DFT results

rubidium hexafluorostannate (Rb2SnF6) (#164) by HSE06@PBE => calculated smallest direct gap 7.613 eV
LuRbOS(11-20) surface (#160), 5.5 Å film by HSE06@PBE => calculated smallest direct gap 2.954 eV
L-antimony(III) oxyfluoride, substitutional Se on the F site, 1 in 8 by PBE+D3(BJ) => lattice constant a 8.957 Å, lattice constant b 4.119 Å, lattice constant c 5.673 Å, mean distance from the doped site to its nearest neighbour 2.600 Å, change in volume per atom 6.063 %
thortveitite (Sc2Si2O7) (C2/m), (110) surface, 5.1 Å film by DFT-LDA => ionization energy 7.23 eV
Ti3HfN4(010) surface (#12), 6.1 Å film by DFT-LDA => work function 3.63 eV
FeMnP2(010) surface (#31), 15.5 Å film by r2SCAN meta-GGA (remark: doubtful) => work function 4.90 eV
Zr2O2STe(100) surface (#4), 11.6 Å film by HSE06@PBE => calculated band gap 2.08 eV
Mo2WNbS8 (#25), substitutional Bi on the S site (next to 1 Mo and 2 Nb), 1 in 16 by rev-vdW-DF2 => lattice constant a 3.174 Å, lattice constant b 12.88 Å, lattice constant c 5.537 Å, mean distance from the doped site to its 3 nearest neighbours 3.000 Å, change in volume per atom 4.132 %
ZnMgO2 (#166) by MACE-MPA-0 (machine-learned potential) => volume 9.9 Å³/atom
iron(II) sulfide (FeS) (#129) by PBE+D3(BJ) => density of states within about 0.2 eV of the Fermi level 0.538 states/eV per atom, mean Fermi velocity 3.060 10⁵ m/s
Hf5CN4 (I4/m) by PET-OMAD-S (machine-learned potential) (remark: without LO-TO splitting) => highest zone-center phonon frequency 630 cm-1
P4Se5S (Cm) by PBE+D3(BJ) => mean distance from Se to its 3 nearest neighbours 2.495 Å, mean distance from S to its 3 nearest neighbours 2.376 Å
HgCdSTe(11-20) surface (#156), 8.7 Å film by r2SCAN+D3(BJ) => ionization energy 5.70 eV
NiPdGe2(100) surface (#31), 5.3 Å film by DFT (PBE) (remark: doubtful: it includes the strain energy of another functional's geometry) => surface energy 1.18 J/m2
Zn5MgO6 (#157) by DFT (PBEsol) (remark: doubtful) => mean electronic relative permittivity 4.641
Sn3GeSe8 (#164), two-dimensional crystal, 2 layers by r2SCAN+D3(BJ) => electron affinity 5.63 eV
In2Sc3YP6 (#12) by DFT-LDA => calculated band gap 0.00 eV
cubic BiRb3 (#225) by PET-MAD-S 1.6 (machine-learned potential) => volume 44.9 Å³/atom
Al4GaInN6 (#8) by DFT (PBE) (remark: doubtful) => hole mass (harmonic mean over directions) 0.874 m_e
Cu2InGaO4 (P-3m1), neutral Ga vacancy, 32-atom cell, from the pure elements by MACE-MPA-0 (machine-learned potential) => formation energy 5.65 eV
indium(III) bromide (InBr3) (#12), two-dimensional crystal, 1 layer by DFT-LDA => ionization energy 7.10 eV
Na3ScCl6 (P21/c), In substituting for Sc, 1 in 4 by r2SCAN meta-GGA (remark: doubtful: it includes the strain energy of another functional's geometry) => substitution energy 4.27 eV
Al2AsSb (R3m), (11-20) surface, 6.3 Å film by LAK (remark: doubtful: it includes the strain energy of another functional's geometry) => surface energy 0.74 J/m2
Ga3PAsSb(11-20) surface (#156), 8.1 Å film by DFT (PBEsol) => surface energy 0.58 J/m2